DFT results

C54-titanium disilicide(001), 4.3 Å thick
functional: r2SCAN
remark: doubtful: it includes the strain energy of another functional's geometry
E_surf: 1.91 J m-2

Pt2Pd2GeSi3 [Pm, no. 6]
functional: PET-OMAD-S (machine-learned potential)
polycrystalline shear modulus in the Voigt-Reuss-Hill approximation: 61.93 GPa
aggregate Young's modulus Y (VRH): 165.2 GPa
Poisson's ratio (Hill): 0.334

BiSbS2I2 [Pmc2_1, no. 26]
functional: HSE06@PBE
calculated min. direct gap: 2.371 eV

HfTiC(100) [Cmmm, no. 65], 10.6 Å thick
functional: PBE
E_surf: 2.19 J m-2

NiClBr [R3m, no. 160], nanosheet, 1L
functional: PBE+D2
remark: doubtful: it includes the strain energy of another functional's geometry
formation enthalpy: -0.54 eV per atom

VNbO4(100) [Imm2, no. 44], 4.0 Å thick
functional: optB88-vdW
ionization potential: 4.29 eV

Zr3Ni3Sb4 [I-43d, no. 220], neutral vacant Ni site, 40-atom cell, chemical potentials of the pure elements
functional: LDA
remark: doubtful: it includes the strain energy of another functional's geometry
E_form: 1.24 eV

SiGe2N4(010) [P2_1/m, no. 11], 6.0 Å thick
functional: HSE06@PBE
calculated min. direct gap: 2.671 eV